r2SCAN gives cubic TiVRhAl (F-43m) an Al 3p PDOS per atom integrated over occupied states of 2.6 and an Al 3p-band center vs. VBM (occupied states) of -3.14 eV.

r2SCAN gives tetragonal Y$_5$MgGa$_4$ (P4/mmm) a d$_{NN}$(Y–Ga) of 3.06 Å and a d$_{NN}$(Y–Mg) of 3.26 Å.

r2SCAN gives monoclinic RbKPbO$_3$ (C2/c) a calculated lowest direct energy gap with spin–orbit effects of 1.87 eV.

r2SCAN predicts that cubic DyBe$_{13}$ (Fm-3c) has a minimum Be–Be interatomic distance of 2.14 Å and a d$_{NN}$(Dy–Be) of 2.99 Å.